First-principles data

Compound & Symmetry & Method & Average interband dielectric loss factor ε″ over the 800–2500 nm band \\
\hline
Ti₂ScB₆ & P6/mmm & DFT-r2SCAN & 12 \\